DFT results

(cyclopentadienyl)tris(dimethylamido)hafnium adsorbed on a full inhibitor layer of 2,2,6,6-tetramethyl-3,5-heptanedione (enol) (bound by Hthd + OH* → C11H19O2* + H2O; 1.7 per nm²) on non-crystalline HfO<sub>2</sub> with 6.7 surface OH groups per square nanometer (A = 1.19 nm² per cell) was studied in rev-vdW-DF2//r²SCAN+rVV10 (remark: not checked against measurements; one patch of a glass that a learned potential made), where its molecular adsorption energy (negative if bound) equals -0.67 eV. Within optB88-vdW//r²SCAN+rVV10, H2 adsorbed on a full inhibitor layer of (diethylamino)trimethylsilane (bound by SiMe3(NEt2) + H* → SiC3H9* + C4H11N; 2.8 per nm²) on non-crystalline SiO<sub>2</sub> with 4.1 surface OH groups per square nanometer (A = 1.45 nm² per cell) (remark: r2SCAN+rVV10 missed its lab check on layers' densities and losses; one patch of a glass that a learned potential made; the slab has a lower form) is found to have a molecular adsorption energy (negative if bound) of -0.05 eV.